Calculated properties

According to binary-encounter-Bethe (BEB) theory on G0W0 levels//ωB97X-D3(BJ), gaseous TaEtCl (name: chloro(ethyl)tantalum) (remark: not checked against measurements; a ground state's spin is unsure) has a total EI cross section (8 eV) of 0.321 Å², a total EI cross section (10 eV) of 1.27 Å², a total EI cross section (12 eV) of 2.33 Å², a total EI cross section (15 eV) of 4.53 Å², a total EI cross section (20 eV) of 8.17 Å² and a total EI cross section (30 eV) of 12.7 Å².

According to binary-encounter-Bethe (BEB) theory on G0W0 levels//ωB97X-D3(BJ), gaseous TaCl2I (name: dichloroiodotantalum) (remark: not checked against measurements; a ground state's spin is unsure) has a total EI cross section (8 eV) of 0.0716 Å², a total EI cross section (10 eV) of 0.460 Å², a total EI cross section (12 eV) of 1.57 Å², a total EI cross section (15 eV) of 4.39 Å², a total EI cross section (20 eV) of 8.83 Å² and a total EI cross section (30 eV) of 14.0 Å².

According to binary-encounter-Bethe (BEB) theory on G0W0 levels//ωB97X-D3(BJ), gaseous InH(OtBu) (name: (tert-butoxo)hydridoindium) (remark: not checked against measurements) has a total EI cross section (8 eV) of 0.0254 Å², a total EI cross section (10 eV) of 0.354 Å², a total EI cross section (12 eV) of 1.02 Å², a total EI cross section (15 eV) of 2.93 Å², a total EI cross section (20 eV) of 6.99 Å² and a total EI cross section (30 eV) of 12.7 Å².

According to binary-encounter-Bethe (BEB) theory on G0W0 levels//ωB97X-D3(BJ), gaseous RhCp(NH3) (name: ammine(cyclopentadienyl)rhodium) (remark: not checked against measurements) has a total EI cross section (8 eV) of 1.05 Å², a total EI cross section (10 eV) of 2.97 Å², a total EI cross section (12 eV) of 4.90 Å², a total EI cross section (15 eV) of 8.20 Å², a total EI cross section (20 eV) of 13.2 Å² and a total EI cross section (30 eV) of 20.1 Å².

At the binary-encounter-Bethe (BEB) theory on Hartree-Fock orbitals with an ωB97M-V threshold level, gaseous PtCp2 (name: bis(cyclopentadienyl)platinum) (remark: not checked against measurements) shows a total EI cross section (8 eV) of 0.322 Å², a total EI cross section (10 eV) of 1.48 Å², a total EI cross section (12 eV) of 3.03 Å², a total EI cross section (15 eV) of 5.89 Å², a total EI cross section (20 eV) of 11.6 Å² and a total EI cross section (30 eV) of 20.0 Å².

According to binary-encounter-Bethe (BEB) theory on Hartree-Fock orbitals with an ωB97M-V threshold, gaseous AsH(NEt2)2 (name: bis(diethylamino)arsine) (remark: not checked against measurements) has a total EI cross section (8 eV) of 0.0696 Å², a total EI cross section (10 eV) of 0.543 Å², a total EI cross section (12 eV) of 1.48 Å², a total EI cross section (15 eV) of 3.80 Å², a total EI cross section (20 eV) of 10.1 Å² and a total EI cross section (30 eV) of 19.7 Å².

According to binary-encounter-Bethe (BEB) theory on G0W0 levels//ωB97X-D3(BJ), gaseous Al(iPr)2 (name: diisopropylaluminium) (remark: not checked against measurements) has a total EI cross section (8 eV) of 0.209 Å², a total EI cross section (10 eV) of 0.842 Å², a total EI cross section (12 eV) of 1.66 Å², a total EI cross section (15 eV) of 4.24 Å², a total EI cross section (20 eV) of 9.47 Å² and a total EI cross section (30 eV) of 16.5 Å².

According to binary-encounter-Bethe (BEB) theory on G0W0 levels//ωB97X-D3(BJ), gaseous Co(iPr-amd) (name: (N,N'-diisopropylacetamidinato)cobalt) (remark: not checked against measurements) has a total EI cross section (8 eV) of 0.419 Å², a total EI cross section (10 eV) of 1.30 Å², a total EI cross section (12 eV) of 2.52 Å², a total EI cross section (15 eV) of 5.85 Å², a total EI cross section (20 eV) of 12.9 Å² and a total EI cross section (30 eV) of 22.9 Å².

At the binary-encounter-Bethe (BEB) theory on Hartree-Fock orbitals with an ωB97M-V threshold level, gaseous Hf(NMe2)3(NSi2H6) (name: tris(dimethylamido)(disilylamido)hafnium) (remark: not checked against measurements) shows a total EI cross section (8 eV) of 0.00830 Å², a total EI cross section (10 eV) of 0.569 Å², a total EI cross section (12 eV) of 1.68 Å², a total EI cross section (15 eV) of 4.87 Å², a total EI cross section (20 eV) of 12.7 Å² and a total EI cross section (30 eV) of 24.7 Å².

At the binary-encounter-Bethe (BEB) theory on G0W0 levels//ωB97X-D3(BJ) level, gaseous Mo(CO)(NH3) (name: ammine(carbonyl)molybdenum) (remark: not checked against measurements) shows a total EI cross section (8 eV) of 1.31 Å², a total EI cross section (10 eV) of 2.97 Å², a total EI cross section (12 eV) of 4.34 Å², a total EI cross section (15 eV) of 6.24 Å², a total EI cross section (20 eV) of 9.06 Å² and a total EI cross section (30 eV) of 12.6 Å².

At the binary-encounter-Bethe (BEB) theory on G0W0 levels//ωB97X-D3(BJ) level, gaseous ZrFCl (name: chlorofluorozirconium) (remark: not checked against measurements) shows a total EI cross section (8 eV) of 0.109 Å², a total EI cross section (10 eV) of 0.682 Å², a total EI cross section (12 eV) of 1.20 Å², a total EI cross section (15 eV) of 2.61 Å², a total EI cross section (20 eV) of 4.86 Å² and a total EI cross section (30 eV) of 7.54 Å².

At the binary-encounter-Bethe (BEB) theory on G0W0 levels//ωB97X-D3(BJ) level, gaseous SrF (name: strontium monofluoride) (remark: not checked against measurements) shows a total EI cross section (8 eV) of 1.62 Å², a total EI cross section (10 eV) of 2.60 Å², a total EI cross section (12 eV) of 3.22 Å², a total EI cross section (15 eV) of 4.16 Å², a total EI cross section (20 eV) of 5.14 Å² and a total EI cross section (30 eV) of 5.91 Å².

At the binary-encounter-Bethe (BEB) theory on G0W0 levels//ωB97X-D3(BJ) level, gaseous Sn(dmae)2 (name: bis(2-dimethylaminoethoxo)tin) (remark: not checked against measurements) shows a total EI cross section (8 eV) of 0.151 Å², a total EI cross section (10 eV) of 1.06 Å², a total EI cross section (12 eV) of 2.77 Å², a total EI cross section (15 eV) of 6.36 Å², a total EI cross section (20 eV) of 14.2 Å² and a total EI cross section (30 eV) of 25.7 Å².

According to binary-encounter-Bethe (BEB) theory on G0W0 levels//ωB97X-D3(BJ), gaseous IrCp(C2Me2) (name: (2-butyne)(cyclopentadienyl)iridium) (remark: not checked against measurements) has a total EI cross section (8 eV) of 0.0753 Å², a total EI cross section (10 eV) of 1.73 Å², a total EI cross section (12 eV) of 3.88 Å², a total EI cross section (15 eV) of 7.47 Å², a total EI cross section (20 eV) of 14.3 Å² and a total EI cross section (30 eV) of 23.4 Å².

According to binary-encounter-Bethe (BEB) theory on G0W0 levels//ωB97X-D3(BJ), gaseous Mg(NMe2) (name: (dimethylamido)magnesium) (remark: not checked against measurements) has a total EI cross section (8 eV) of 0.304 Å², a total EI cross section (10 eV) of 1.30 Å², a total EI cross section (12 eV) of 2.28 Å², a total EI cross section (15 eV) of 3.89 Å², a total EI cross section (20 eV) of 6.71 Å² and a total EI cross section (30 eV) of 10.2 Å².

At the binary-encounter-Bethe (BEB) theory on G0W0 levels//ωB97X-D3(BJ) level, gaseous In(NEtMe)2 (name: bis(ethylmethylamido)indium) (remark: not checked against measurements) shows a total EI cross section (8 eV) of 0.200 Å², a total EI cross section (10 eV) of 1.26 Å², a total EI cross section (12 eV) of 2.43 Å², a total EI cross section (15 eV) of 5.35 Å², a total EI cross section (20 eV) of 11.5 Å² and a total EI cross section (30 eV) of 20.2 Å².